First-principles data

## WPd9Zn2 (P4/mmm), Au_{Pd} (site 3 of 4), 5.56% Au
r2SCAN results
a-axis length: 3.893 angstrom
c: 11.69 angstrom
average distance from the impurity site to the 12 nearest atoms: 2.778 angstrom
relative change in volume per atom: 0.667 %

## HfZrIrW3 (R3m)
r2SCAN results
average volume per atom: 17.8 Å^3/atom